Simulation summary

(101) surface of α-cristobalite SiO2 with 4.9 Q³ silanols/nm², band of the O-H stretch of OH bonded to Si (3 modes per cell) at the reacting site before the step O-H* + Hf(OMe)4 → O-Hf(OMe)3* + MeOH, lateral cell size 1.6 nm² by DFT (PBEsol) (remark: not checked against measurements) -> out-of-plane IR intensity per cell 4.0 km/mol
Si(110) slab with H atoms on the remaining surface sites, band of the bend of SiH bonded to three Si (mixed with the twist of SiH2 bonded to C and Si; 5 modes per cell) at the reacting site before the step SiH2CH3* → SiH* + CH4(g) (at two bonded surface atoms (Si-SiH2CH3 and Si-H)), lateral cell size 1.3 nm² by r2SCAN+rVV10 (remark: not checked against measurements; this method's intensities are noisy on Si and Ge, and weak ones by twofold or more) -> out-of-plane IR intensity per cell 2.5 km/mol